First-principles data

Task: estimate the HISS result for the tetragonal LaRuFeP2 (1 0 0) surface (I-4m2) (7.8 Å thick film).
Answer: calculated E_gap 0.0 eV

Q: What does PBEsol give for a Cd substitutional on Mg in tetragonal MgTiZn6 (P4/mmm) (1 out of 4)?
A: The ΔE_sub is 0.4 eV.

Q: What does PBEsol+SOC give for an I substitutional on Te (3-fold site) in monoclinic RuFeTe4 (P2/m) (1 out of 16)?
A: The total magnetic moment per cell is 0.999 Bohr magnetons, the largest atomic spin magnetic moment is 0.280 Bohr magnetons and the maximum absolute m_orb over all atomic sites is 0.026 Bohr magnetons.

Q: What does GAM give for the tetragonal BaYBi (1 0 0) surface (I4/mmm) (9.8 Å thick film)?
A: The workfunction is 2.9 eV.

Q: What does SevenNet-0 (machine-learned potential) give for a F substitutional on O (site 2 of 3) in monoclinic Ba2SrTaO6 (P21/c) (1 out of 24)?
A: The ΔE_sub is -3.5 eV.

Q: What does HSE06 give for neutral antisite Sn on the Pd sublattice in tetragonal Pt6PdSn (P4/mmm) (calculated in a cell of 32 atoms)?
A: The DOS within ~0.4 eV of EF is 0.726 states/eV per atom.

Task: estimate the r2SCAN result for a neutral Bi-site vacancy in hexagonal Sc4InBiN2 (P-6m2) (32-atom supercell, referenced to the pure elements).
Answer: formation energy E_f 0.8 eV

Task: estimate the r²SCAN+D3(BJ) result for the (11-20) surface of BaIrAlO6 (P312) (5.1 Å film).
Answer: valence band maximum below the vacuum level 6.2 eV

Task: estimate the PBEsol result for Zn substituting for Co in MgIrCoAl (F-43m) (1 in 8).
Answer: ΔE_sub -0.1 eV

Q: What does PBEsol give for InGaS2 (C2/c)?
A: The calculated E_gap is 0.4 eV.

Task: estimate the evGW0@PBEsol result for a neutral Ge interstitial in PbGe2Br6 (R-3m) (36-atom cell).
Answer: calculated gap between the highest occupied and lowest unoccupied levels 1.572 eV

Task: estimate the HISS result for the rhombohedral CaNbO3 (11-20) surface (R3c) (8.3 Å thick film).
Answer: calculated E_gap 0.0 eV

Q: What does PBEsol give for a neutral V vacancy (next to 3 C and 3 N) in Nb2VCN2 (P3m1) (48-atom cell, from the pure elements)?
A: The formation energy E_f is 4.2 eV.

Task: estimate the MACE-MPA-0 (machine-learned potential) result for cubic TiNbVIr (F-43m).
Answer: volume per atom 15 Å³/atom

Q: What does N12-SX give for the monoclinic CdZn3S3Se (0 1 0) surface (Cm) (9.8 Å thick film)?
A: The valence band maximum below the vacuum level is 6.5 eV.

Q: What does r2SCAN give for a neutral native Rb interstitial in monoclinic Rb2OsF2Cl4 (C2/m) (calculated in a cell of 36 atoms)?
A: The total magnetic moment per cell is 7 Bohr magnetons and the largest atomic spin magnetic moment is 1.059 Bohr magnetons.

Q: What does r²SCAN+rVV10 give for Nb on a lattice site in hcp Ag (with 6.25% niobium)?
A: The DOS within ~0.4 eV of EF is 0.384 states/eV per atom.

Q: What does r²SCAN+D3(BJ) give for a neutral Cl vacancy in TiClI2 (Cmcm) (32-atom cell)?
A: The average nearest-neighbor outward relaxation at the defect site is 0.388 Å and the maximum host-atom displacement is 0.388 Å.

Measurements on Cu2CdSiS4 (Pmn21) find a band gap of 2.45 eV (wurtz-stannite, 300 K, indirect).
Q: What does HSE06 give for wurtz-stannite Cu2CdSiS4?
A: The calculated widest gap in the density of states around EF is 2.377 eV and the calculated gap between the highest occupied and lowest unoccupied levels is 2.377 eV.

Task: estimate the rVV10 result for an Ir substitutional on Ge in hexagonal GeSb4Te7 (1 out of 4).
Answer: calculated gap between the highest occupied and lowest unoccupied levels 0.000 eV

Q: What does HSE06 give for a neutral Cd-site vacancy (next to 4 Se) in rhombohedral Cd2Zn3SSe4 (R3m) (calculated in a cell of 30 atoms) (remark: doubtful: the moment doesn't fit the electron count, so bands are partly filled on this k-mesh)?
A: The calculated widest gap in the density of states around EF is 1.502 eV, the calculated gap between the highest occupied and lowest unoccupied levels is 0.000 eV, the total magnetic moment per cell is 1 Bohr magnetons and the largest atomic spin magnetic moment is 0.252 Bohr magnetons.

Q: What does HSE06 give for Lu substituting for Hf in cubic Hf3N4 (I-43d) (1 in 24) (remark: doubtful: it includes the strain energy of another functional's geometry)?
A: The ΔE_sub is 2.1 eV.

Q: What does vdW-DF-C09 give for tetragonal La2CuIn7 (P4mm)?
A: The DOS within ~0.4 eV of EF is 0.424 states/eV per atom.

Task: estimate the rMS-RPBEl result for a Fe substitutional on Ga in tetragonal Ni2GaO4 (I41/amd) (1 out of 4) (remark: doubtful: it includes the strain energy of another functional's geometry).
Answer: ΔE_sub 1.6 eV

Task: estimate the PBEsol result for orthorhombic MnPd4Zn3 (Pmmm).
Answer: bulk modulus K 164 GPa

Q: What does r2SCAN give for Sc4Hf5ZrCo4 (P1)?
A: The DOS within ~0.4 eV of EF is 1.053 states/eV per atom and the energy of mixing ΔE_mix (reference states: Sc2Zr3Co2 and Sc2Hf3Co2, both in space group C2/m) is 1.191 meV per atom.

Task: estimate the SevenNet-l3i5 (machine-learned potential) result for a C substitutional on O (site 1 of 4) in grossite (CaAl4O7) (1 out of 28).
Answer: ΔE_sub 8.7 eV

Task: estimate the AM05 result for a P substitutional on O (site 5 of 7) in monoclinic Zn3Mo2O9 (P21/m) (1 out of 36).
Answer: total magnetic moment per cell 1 Bohr magnetons and largest atomic spin magnetic moment 0.680 Bohr magnetons

Q: What does HSE06 give for the tetragonal BaPdAlSi2 (1 0 0) surface (I-4m2) (8.6 Å thick film)?
A: The DOS within ~0.2 eV of EF is 0.290 states/eV per atom.

Q: What does r2SCAN give for Co substituting for Fe in SrAcFeO4 (I4mm) (1 in 5)?
A: The DOS within ~0.4 eV of EF is 0.069 states/eV per atom, the spin polarization near EF is -48.24 %, the total magnetic moment per cell is 20 Bohr magnetons and the largest atomic spin magnetic moment is 3.940 Bohr magnetons.

Task: estimate the PBEsol result for YCo2In (Pmma).
Answer: DOS within ~0.4 eV of EF 1.174 states/eV per atom, spin polarization near EF -48.71 % and largest atomic spin magnetic moment 1.367 Bohr magnetons

Q: What does optPBE-vdW give for the trigonal BaYZn2Ge2 (11-20) surface (P-3m1) (8.5 Å thick film)?
A: The calculated E_gap is 0.0 eV.